the RPA on formation and cohesion (on r²SCAN's orbitals) predicts that Ga2MgLi6 (R-3m, rhombohedral) has an E_coh (RPA) of 1.90 eV/atom and a formation energy E_f at the RPA level of -0.19 eV/atom. DFT-r2SCAN gives Rb7O3F (Cmcm, orthorhombic) a total magnetic moment per atom of 0.00 Bohr magnetons per atom. DFT-HSE06 gives GaLiK2F6 (Fm-3m, cubic) a calculated band gap of 9.03 eV. diffusion Monte Carlo on cohesion (with LDA's fixed nodes) predicts that β-BaB2O4 has an atomisation energy per atom calculated with diffusion QMC of 6.51 eV/atom. DFT-r2SCAN gives Y3PbC (Pm-3m) an E_f of -0.72 eV/atom. DFT-HSE06 gives SmCrTeO6 (P-31c) (remark: 4f moments left out) a total magnetic moment per atom of 0.00 Bohr magnetons per atom. DFT-HSE06 predicts that OsLuSr2O6 (P2_1/c, monoclinic) has a largest local moment of 1.43 μB, a saturation magnetisation μ_0M_s of 0.00 T and a magnetic energy difference ΔE = E_other − EFM (lowest-energy other order) of -32 meV per magnetic atom. r²SCAN+rVV10 gives Sr2AsI (R-3m, rhombohedral) a total magnetic moment per atom of 0.00 Bohr magnetons per atom.